| Crystal | Space group | System | Theory | Remark | Result |
|---|---|---|---|---|---|
| tetragonal (P42/nmc) phase of Hf0.5Zr0.5O2 doped with Sm on 6.25% of cation sites, with 1.56% of the O sites vacant for charge compensation | - | zero stress, one Hf15Zr15Sm2O63 special quasirandom structure (SQS) | HSE | the same calculation in r2SCAN+rVV10 missed its lab check; the tetragonal cell is distorted, and is tetragonal only on average | mean static relative permittivity at constant strain 35.4; lowest principal clamped static permittivity ε^S 21.6; middle eigenvalue of the static dielectric tensor at fixed strain 39.8; ε_max^S (static, largest principal value) 44.9 |
| clean Ru(0001) | - | N atom (bonded to 2 C and Hf, and to Ru of the surface; one of 3 alike) of intact adsorbed Hf(NEtMe)4, adsorption density 0.63 nm⁻² | r2SCAN ΔSCF on r2SCAN+rVV10 geometries | not checked against measurements | core-level N 1s binding-energy shift (relative to N bonded to 2 C and Hf in gaseous Hf(NEtMe)4, after adding the adsorbate-free surface's work function) 0.89 eV; initial-state part of the N 1s shift (relative to N bonded to 2 C and Hf in gaseous Hf(NEtMe)4, after adding the adsorbate-free surface's work function) 3.10 eV; final-state (screening) part of the N 1s shift (relative to N bonded to 2 C and Hf in gaseous Hf(NEtMe)4, after adding the adsorbate-free surface's work function) -2.21 eV |
| hydrogenated a-SiC containing 42 atom % H (Si40C44H60 supercell) | - | reaction Si-C + H2O → Si-OH + H-C of one molecule with one Si-C bond, on average for 3 bonds taken as representative | r2SCAN+rVV10 | this method missed its lab check on reaction energies; the glass is a bond-switching model | Δ_rE relative to the infinitely separated molecule and glass, negative if exoergic 0.60 eV |
| silicon-I | - | Au_{i} center, [defect] = 1×10²⁰ cm⁻³, q = +1, ignoring scattering from mobile carriers | r2SCAN + T-matrix and Boltzmann transport | this method missed its lab check on dopants that give free carriers; rough, as an atom is too loosely held to be harmonic | mean phonon-defect scattering rate τ⁻¹ at a frequency of 1 THz 9.2 ns⁻¹; mean phonon-defect scattering rate τ⁻¹ at a frequency of 1.5 THz 30 ns⁻¹; mean phonon-defect scattering rate τ⁻¹ at a frequency of 2 THz 580 ns⁻¹; mean phonon-defect scattering rate τ⁻¹ at a frequency of 3 THz 42 ns⁻¹; mean phonon-defect scattering rate τ⁻¹ at a frequency of 4 THz 120 ns⁻¹; mean phonon-defect scattering rate τ⁻¹ at a frequency of 6 THz 120 ns⁻¹ |
| Σ75 (7-51)[11-2] symmetric tilt grain boundary in diamond-cubic C | - | - | GGA-PBEsol | from thin grains and few k-points, so it can be tenths of an eV off; the cell has a built-in field | position of the highest occupied level relative to the bulk valence band edge -0.16 eV; lowest empty level relative to the bottom of the bulk conduction band 0.13 eV |
| a-InGaZnO4 with 6.9 OH/nm² | - | reaction O-GaEt2* + H2O → O-GaEt(OH)* + C2H6 (co-reactant's ligand exchange; following O-H* + GaEt3 → O-GaEt2* + C2H6; the grafted Ga is bonded to two O of the surface), lateral cell area of 1.16 nm² | RPBE//r2SCAN+rVV10 | r2SCAN+rVV10 missed its lab check on barriers; a lower path may exist; one patch of a glass that a learned potential made | transition state energy with respect to the isolated reactants 0.97 eV; reverse reaction barrier relative to the adsorbed product state 1.89 eV |
| *SiH3 → *SiH2 + *H on the Ni/Si-terminated NiSi(111) facet | - | - | optB88-vdW//rev-vdW-DF2 | not checked against measurements | energy change of the surface reaction, each species adsorbed on its own -0.39 eV |
| hafnium oxide (HfO2) | P42/nmc | Na_{Hf} center | r2SCAN with HSE06 band edges | the host's gap may be too narrow; the carriers probably lie mostly on the host's atoms | (-1/-3) transition level above the valence band 1.47 eV; (-1/-3) transition level below the conduction band 4.90 eV |
| α-cristobalite SiO2(101) with 4.9 Q3 silanols (single Si-OH) per nm² | - | reaction O-SiH2(NEt2)* + H → O-SiH(NEt2)* + H2 (hydrogen abstraction by a radical; following O-H* + SiH2(NEt2)2 → O-SiH2(NEt2)* + HNEt2; the grafted Si is bonded to one O of the surface), lateral cell area of 1.63 nm² | ωB97M-V//r2SCAN+rVV10 with a CCSD(T) cluster correction | not checked against measurements; no saddle was found | maximum uphill energy along the full pathway through desorption, from any state to any later one 0.06 eV |
| O-covered Ir(111) (0.25 ML, fcc sites, 2×2) | - | C atom (in C14H17Ru; bonded to 2 H and 2 C; one of 2 alike) of the adsorbed product of the step Ru(EtCp)2 → C14H17Ru* + H* (Ru(EtCp)2 dissociates at a C-H bond of an ethyl's CH3), adsorption density 0.98 nm⁻² | r2SCAN on r2SCAN+rVV10 geometries | the product may have lower forms | ground-state q_Bader(C) 0.08 e; final-state partial charge on C from Bader analysis, including the charge of the core hole -1.08 e; number of electrons gained by the adsorbate on core-hole formation from Bader analysis, which overestimates the charge transfer 0.51; CLS_max − CLS_min for C 1s over like atoms (initial state) 0.19 eV |
| gas-phase ion-pair formation e⁻ + HfCl3(NEtMe) → HfCl3⁻ + NEtMe⁺ (rearranged) + e⁻ | - | - | PBE0-D3(BJ)//ωB97X-D3(BJ) | not checked against measurements | E_th (thermochemical, 0 K) 8.19 eV |
| orthorhombic antipolar ZrO2 (space group No. 61, Pbca) containing cerium on 6.25% of its cation sites | - | ε_xx = ε_yy = +2% referred to the polar phase's (111) plane, this phase's own lowest-energy orientation, one SQS realization, Zr30Ce2O64 | r2SCAN+rVV10 | - | average effective coordination number of Ce 6.8; mean Ce bond length 2.286 Å; average effective coordination number of Zr 6.8; mean Zr bond length 2.166 Å; average effective coordination number of O 3.4; mean O bond length 2.170 Å |